Computed values

We ran DD-r2SCAN on a substitutional Sn impurity at the As site (SnAs) in cubic gallium arsenide (net magnetization 1 μB (q = 0), 0 μB (q = -1)) and found that its acceptor level (0/-) above E$_v$ is 0.26 eV and its acceptor level (0/-) below E$_c$ is 1.09 eV. In the lab, GaAs (F-43m) shows a defect level above the valence band of 171 meV (for Sn, acceptor, As site). In the lab, GaAs (zincblende, F-43m) shows a defect level above the valence band of 0.17 eV (for Sn, acceptor).

We ran r2SCAN+rVV10 on the band of the rock of NH2 bonded to Si (the higher in wavenumber of 2 such; one mode per cell) at the reacting site after the step Ru(dmbd)(CO)3 → Ru(dmbd)(CO)2* + CO (dmbd = 2,3-dimethylbutadiene) on β-Si$_3$N$_4$(0001) (NH$_2$: 6.0 nm⁻², NH: 6.0 nm⁻²) (in-plane cell area of 1.5 nm²) (remark: such values missed their lab check in r2SCAN+rVV10; the product may have lower forms; less sure, as it couples to atoms that were held) and found that its harmonic frequency is 903 cm^-1 and its harmonic vibrational frequency upon H-to-D isotopic substitution is 740 cm^-1.

We ran DD-PBE0 on HSE06 geometries on the Si–Zr complex (SiHf–ZrHf) in ferroelectric orthorhombic hafnium oxide (charge +1, spin 1/2, about C1 symmetry, nucleus: O with 1 Si at 1.87 Å and 2 Hf at 2.10 to 2.23 Å, 2.22 Å from the atom with the most spin) (remark: the electron may be partly the host's own) and found that its ¹⁷O A$_{iso}$ is -49.8 MHz, its axial component of the ¹⁷O hyperfine tensor, (A∥ − A$_{iso}$)/2 is -44.5 MHz, its ¹⁷O quadrupolar coupling constant C$_Q$ is -3.36 MHz and its spin-up minus spin-down electron count in the atom's Voronoi cell is 0.265 electrons.

When the gas-phase dissociative ionization e⁻ + TeCl(OSiMe3) → TeCl + OSiMe3⁺ (rearranged) + 2 e⁻ is calculated with CCSD(T)//ωB97X-D3(BJ) (remark: not checked against measurements), the minimum energy thermochemically required for the reaction at 0 K is 8.95 eV.

We ran r2SCAN+rVV10//rev-vdW-DF2 on the reaction Rh(acac)(CO)2* → Rh(acac)(CO)* + CO* on Rh(211) precovered with 1.7 acac per nm² (1.78 nm² cell, acac: acetylacetonate) (remark: the same calculation in rev-vdW-DF2 missed its lab check on clean surfaces' barriers; the slab's lower magnetic state isn't used) and found that its reaction barrier measured from the adsorbed reactant is 0.39 eV.

We ran CCSD(T)//ωB97X-D3(BJ) on the gas-phase dissociative ionization e⁻ + ZnMe(SiCl3) → ZnMe + SiCl3⁺ + 2 e⁻ (remark: not checked against measurements) and found that its minimum energy thermochemically required for the reaction at 0 K is 11.02 eV.

We ran HISS on the Cu–vacancy complex (CuZn–VO) in B4 zinc oxide (net magnetization 1 μB (q = 0), 0 μB (q = -1)) (remark: one charge is never the lowest (negative U); such values missed their lab check) and found that its vertical optical transition energy for electron ionization at q = -1 is 2.15 eV and its vertical transition energy for radiative hole capture, initial charge state -1 is 1.31 eV.

We ran PBE0-D3(BJ) on r2SCAN+rVV10 geometries on one CO2 molecule in Si$_{30}$B$_8$O$_{72}$ glass (a borosilicate with cation ratio B:Si = 4:15) (remark: not checked against measurements; the glass is a bond-switching model) and found that its 5-cell median of the bottleneck energy on the easiest permeation path through the glass, relative to the permeant in vacuum is 0.92 eV.

When an extra Zr atom in amorphous Ru72B28 (relaxed from the largest voids, mean over sites) is calculated with r2SCAN (remark: this method missed its lab check; a learned potential made the glass; some hops don't start from their lowest state; other atoms move most in some hops; single hops understate the barrier to diffusion), the minimum single-hop barrier is 2.05 eV.

When an O atom (neighbours Ga at 1.92 Å (which has 4 O), Ga at 2.00 Å (4 O), Ga at 2.01 Å (5 O), Ga at 2.34 Å (5 O); 2.07 Å from the defect) at an O vacancy (charge +2; the missing O was bonded to 3 Ga; nearest metals Ga at 1.7 Å, Ga at 2.1 Å, Ga at 2.8 Å, Ga at 3.1 Å and Ga at 3.6 Å) in amorphous form of Ga$_2$O$_3$ is calculated with HSE06 on r2SCAN geometries (remark: such values missed their lab check; a learned potential made the glass; includes a lasting rearrangement of the glass), the ¹⁷O quadrupolar coupling constant C_Q is -4.28 MHz and the EFG asymmetry parameter η is 0.83.

We ran RPBE//rev-vdW-DF2 on the reaction IrCp(CO)2* → Ir(CO)2* + (Cp)* on Ir(211) precovered with 7.7 O per nm² (in-plane cell area 1.82 nm²) (remark: the barrier may be too high, as the path starts above the reactants' lowest state; no saddle was found on the path; the clean surface's value is doubtful) and found that its highest energy along the proposed pathway minus the clean-surface value, both relative to the gas phase is 3.97 eV.

When gaseous GaMe2(dmp) (name: (3-dimethylaminopropyl)dimethylgallium) is calculated with G0W0@ωB97X-D3(BJ)//ωB97X-D3(BJ) (remark: not checked against measurements), the ionization energy of occupied level 2, counted from the highest, degenerate levels grouped is 8.9 eV, the ionization energy of occupied level 3, counted from the highest, degenerate levels grouped is 10.0 eV, the ionization energy of occupied level 4, counted from the highest, degenerate levels grouped is 11.8 eV, the ionization energy of occupied level 5, counted from the highest, degenerate levels grouped is 11.9 eV, the ionization energy of occupied level 6, counted from the highest, degenerate levels grouped is 12.8 eV and the ionization energy of occupied level 7, counted from the highest, degenerate levels grouped is 13.1 eV.

When atomic Br adsorbed on Si-terminated TaSi2(10-12) precovered with 3.9 Cl per nm² (1.53 nm² cell) is calculated with rev-vdW-DF2, the Bader net charge Q$_{ads}$ is -0.56 e, the Δφ on adsorption is -0.08 eV and the largest harmonic frequency of the adsorbed species is 158 cm^-1.

When one NH3 molecule in Si-rich hydrogenated amorphous silicon nitride (a-SiN:H, 13 at.% H, Si$_{52}$N$_{56}$H$_{16}$ supercell) (at one cell's bottleneck, in a ring of 10 Si and 6 N atoms, centred 1.33 Å from the nearest atom of the undisturbed glass, closest contact H to H 1.65 Å, at the transition state) is calculated with r2SCAN+rVV10 (remark: the glass is a bond-switching model; for the intact gas, which may also react with the glass; a lower path may be missing), the 7th highest harmonic frequency of the guest (host atoms fixed) is 750 cm^-1, the 8th highest harmonic frequency of the guest (host atoms fixed) is 620 cm^-1, the 9th highest harmonic frequency of the guest (host atoms fixed) is 450 cm^-1, the 10th highest harmonic frequency of the guest (host atoms fixed) is 340 cm^-1 and the 11th highest harmonic frequency of the guest (host atoms fixed) is 270 cm^-1.

We ran rev-vdW-DF2 on an ordered monolayer of the amine C12H27N (R-NH2 → RNH2*, R = dodecyl) on clean Re(0001) single-crystal surface (Γ = 5.08 molecules nm⁻², 1/cell) (remark: this kind of calculation missed its lab check; such tilts were far too large) and found that its chain tilt angle from the surface normal is 30 degrees.

We ran PBEsol on the band of the O-H stretch of OH bonded to Si (one mode per cell) at the reacting site after the step Sn-O-H* + HfCl4 → Sn-O-HfCl3* + HCl (earlier: SnCl4 binds at O-H and loses Cl as HCl, then H2O replaces the grafted group's Cl with OH, releasing HCl (three times)) on (101)-oriented alpha-cristobalite SiO$_2$ with 4.9 Q3 Si-OH surface sites per nm² (in-plane cell area of 1.6 nm²) (remark: the product may have lower forms) and found that its mean length of the bonds involved in the stretch is 0.976 Å.

We ran r2SCAN on an O atom (bonded to 3 Ga; 2.99 Å from the defect) at an O vacancy holding one H (charge +1; as H on metal; the missing O was bonded to 2 Ga and 1 Zn; nearest metals Ga at 1.7 Å, Zn at 3.0 Å, Ga at 3.0 Å, Ga at 3.2 Å and Ga at 3.5 Å) in amorphous gallium zinc oxide with an atomic Ga:Zn ratio of 2:1 (remark: such values missed their lab check; a learned potential made the glass; includes a lasting rearrangement of the glass) and found that its ¹⁷O quadrupolar coupling constant C_Q is 4.11 MHz and its EFG asymmetry parameter η is 0.52.

We ran HSE06 on r2SCAN geometries on an O atom (bonded to 1 In and 3 Zn; 1.66 Å from the defect) at interstitial H (charge -1; as a hydroxyl; nearest metals Zn at 2.4 Å, Zn at 2.4 Å, Zn at 2.7 Å, Zn at 2.7 Å and Zn at 3.0 Å) in amorphous indium zinc oxide with an atomic In:Zn ratio of 1:5 (remark: such values missed their lab check; a learned potential made the glass; it may ionize in a larger cell; metals trap two of the electrons, and in HSE06 such forms are almost never as stable as charge +1; includes a lasting rearrangement of the glass) and found that its ¹⁷O quadrupolar coupling constant C_Q is 2.10 MHz.

We ran harmonic transition-state theory on optB88-vdW//rev-vdW-DF2 on the reaction Ru(Cp)* + H* → Ru* + CpH* on Al/Ru-terminated RuAl(110) (remark: the same calculation in rev-vdW-DF2 missed its lab check on barriers; only an estimate, as no saddle converged) and found that its lg(k$_f$/s⁻¹) at 200 °C, site-normalised, unit coverages is -13.4, its lg(k$_f$/s⁻¹) at 300 °C, site-normalised, unit coverages is -8.9, its lg(k$_f$/s⁻¹) at 400 °C, site-normalised, unit coverages is -5.8 and its lg(k$_{rev}$/s⁻¹) at 300 °C, site-normalised, unit coverages is 3.5.

When the V_Ru–P complex in ruthenium dioxide (No. 136) is calculated with PBEsol on rescaled r2SCAN geometries (remark: not checked against measurements; run without spin, though r2SCAN would give the crystal moments), the log10 of the vacancy concentration per host atom required to trap 50% of the P at 100 °C is -74.1, the log10 of the vacancy concentration per host atom required to trap 50% of the P at 400 °C is -41.2 and the log10 of the vacancy concentration per host atom required to trap 50% of the P at 800 °C is -26.0.

We ran PBEsol on substitutional Ni (NiGe) in diamond-cubic germanium (No. 227) (charge state q = 0) (remark: rough, as its electronic state depends on the k-points) and found that its interatomic separation r(Ni-Ge) for the 4 Ge atoms closest to Ni is 2.27 Å.

When a substitutional Ga impurity at the Ti site (GaTi) in rutile titanium dioxide (No. 136) (net magnetization 1 μB (q = 0), 0 μB (q = -1)) is calculated with HISS + one-dimensional multiphonon theory with HSE06 coupling (remark: depends on the cell's size; the host also self-traps holes; from an extrapolated curve; other routes probably dominate; such values missed their lab check badly, and real capture can be far faster), the direct multiphonon hole capture cross-section at 300 K, charge state -1 is 6.1e-15 cm².

When InAs (F-43m) (under a constant hydrostatic pressure of 4 GPa, in tension along [100], other stresses relaxed, stress and strain counted from the hydrostatic state) is calculated with r2SCAN (remark: not checked against measurements; approximate; only a few wavevectors were tested), the Cauchy stress at the first lattice instability (elastic type) is 14.8 GPa and the tensile ε$_{eng}$ at instability onset is 22.3 %.

We ran r2SCAN+rVV10 on the hydroxylated monoclinic ZrO$_2$(001) surface bearing 7.5 bridging OH/nm², after 7.5 OH/nm² were substituted by Cl (surface area of 1.07 nm² per cell) and found that its valence band maximum of the slab's upper half relative to vacuum is -7.76 eV and its lowest unoccupied state in the upper half of the slab, referenced to the vacuum level is -3.86 eV.

When one impact of a neutral 25 eV Ar atom on reconstructed variant of F-bearing amorphous Al$_2$O$_3$ (perpendicular impact, aimed 0.41 Å laterally from an Al atom lying 1.6 Å beneath the top and 1.94 Å from an O atom 0.8 Å beneath the top, 0 K slab) is calculated with r2SCAN molecular dynamics (remark: not checked against measurements; one trajectory, not a mean; a learned potential made the glass), the number of slab bonds that remain broken is 0.00.

When H$_{i}$ diffusion in tantalum (No. 136) (highest saddle point along the three-dimensional migration path, H with 3 Ta in its first coordination shell) is calculated with r2SCAN, the q$_{Bader}$(H) is -0.68 e and the volume of the H atom's Bader basin is 4.5 Å^3.

We ran transition-state theory with Eckart tunneling on CCSD(T)//ωB97X-D3(BJ) on the homogeneous gas-phase protolytic reaction between WF$_4$I$_2$ and HI producing WF$_3$I$_3$ and HF (remark: the same calculation in ωB97M-V missed its lab check on rates; its basis overbinds saddles with such heavy atoms, so the barrier is probably too low) and found that its log₁₀ of the second-order rate constant (cm³ molecule⁻¹ s⁻¹) in the infinite-pressure limit at 100 °C is -28.7, its log₁₀ of the second-order rate constant (cm³ molecule⁻¹ s⁻¹) in the infinite-pressure limit at 200 °C is -25.4, its log₁₀ of the second-order rate constant (cm³ molecule⁻¹ s⁻¹) in the infinite-pressure limit at 300 °C is -23.3 and its log₁₀ of the second-order rate constant (cm³ molecule⁻¹ s⁻¹) in the infinite-pressure limit at 400 °C is -21.7.

When an M-phase (P21/c) Hf$_{0.5}$Zr$_{0.5}$O$_2$ ($\bar{1}$11) film with 6 layers of metal ions and vacuum on both sides (Hf and Zr in alternate planes, with 2 H2O taken up on each face, doped with 2 N for O and 1 O vacancy per 44 Å² cell, dopants in the second cation layer at the face with the higher vacuum level before doping) is calculated with r2SCAN+rVV10 (remark: not checked against measurements), the N solution energy E$_{sol}$ (NH$_3$ as source, H$_2$O as by-product) is 3.258 eV per N.

We ran PBEsol on a 3-atom In cluster on Si(111), with one CH3 on each top Si atom (unreacted with the surface) (remark: the same calculation in r2SCAN+rVV10 missed its lab check) and found that its ΔE(upright or heaped − flat-lying) is -0.01 eV.

We ran harmonic transition-state theory on r2SCAN+rVV10//rev-vdW-DF2 on CH$_2$N* → HCN* + H* on a RuSi(110) slab (CsCl type, Ru/Si-terminated) with a preadsorbed Si coverage of 14.4 nm⁻² (in-plane cell area 0.97 nm²) (remark: the same calculation in rev-vdW-DF2 missed its lab check on clean surfaces' barriers) and found that its log10 of the forward rate coefficient in s⁻¹ at 200 °C is -7.9, its log10 of the forward rate coefficient in s⁻¹ at 300 °C is -4.2 and its log10 of the forward rate coefficient in s⁻¹ at 400 °C is -1.5.

When the aqueous conversion of [MoO2(C3H2O4)(C3H3O4)(H2O)]⁻ (distorted octahedral, singlet, ligand bound by 3 carboxyl O, protonated at carboxyl O) to [MoO2(C3H3O4)2(OH)]⁻ (octahedral, singlet, ligand bound by 3 carboxyl O, protonated at carboxyl O ×2) (balanced by liquid water; ligand, in any protonation state: malonate) is calculated with PBE0-D3(BJ)/SMD//B3LYP-D4 with no outer waters (remark: not checked against measurements), the ΔG°(25 °C) is -1.7 kJ/mol.

We ran harmonic transition-state theory on RPBE//rev-vdW-DF2 on the dissociation of adsorbed SiH(CH$_3$)$_3$ into adsorbed Si(CH$_3$)$_3$ and H on Br-precovered Mo(110) (5.3 Br atoms per nm²) (in-plane cell area 1.12 nm²) (remark: the layer rearranges into a higher form than its reference, and a lower one may exist; may be too fast, as any rise to the separated fragments isn't counted; the reactant is unbound in this method, so this means little) and found that its log10 of the forward rate coefficient in s⁻¹ at 200 °C is 7.2, its log10 of the forward rate coefficient in s⁻¹ at 300 °C is 8.0 and its log10 of the forward rate coefficient in s⁻¹ at 400 °C is 8.5.